First-principles data

According to r²SCAN, TaNbPt2Ga2 in Pm has a NN Pt–Ga separation of 2.60 Å, a NN Ta–Pt separation of 2.60 Å and a NN Nb–Pt separation of 2.61 Å.
According to r²SCAN, MoPt9Al2 in P4/mmm has a NN Pt–Al separation of 2.70 Å, a NN Mo–Pt separation of 2.76 Å and a dNN(Pt–Pt) of 2.76 Å.
According to r²SCAN, Na3YbSi2O7 in P63/m has a NN Si–O separation of 1.62 Å, a NN Yb–O separation of 2.20 Å and a NN Na–O separation of 2.25 Å.
At the r²SCAN+rVV10 level, ordered SnSe0.5S1.5 in Cm shows a NN Sn–S separation of 2.57 Å and a NN Sn–Se separation of 2.68 Å.